compound & space group & system & functional & result \\
\hline
C & Fd-3m & W on C's site, charge +1, spin 1/2, about D2d symmetry, nucleus: C with 4 C at 1.50 to 1.56 Å, 2.61 Å from the atom with the most spin, mean of 8 alike & HSE & ¹³C isotropic hyperfine parameter a_iso 32.2 MHz; dipolar ¹³C hyperfine coupling constant T (A∥ = a_iso + 2T) 2.43 MHz; Voronoi atomic spin population ρ 0.019 electrons; integrated s spin density inside the atomic PAW sphere 0.005 electrons; PAW-sphere p spin population of the atom 0.010 electrons \\
4H-SiC & #186 & substitutional P on the Si site complexed with substitutional vanadium on the Si site, 4H polytype, charge +1, spin 1/2, on the quasi-cubic site of Si and the quasi-cubic site of Si, about C1 symmetry, nucleus: C with 3 Si at 1.87 to 1.89 Å and 1 V at 1.95 Å, 1.95 Å from the atom with the most spin & PBEsol on HSE06 geometries & ¹³C isotropic hyperfine parameter a_iso -14.2 MHz; dipolar ¹³C hyperfine coupling constant T (A∥ = a_iso + 2T) 0.65 MHz; Voronoi atomic spin population ρ -0.007 electrons \\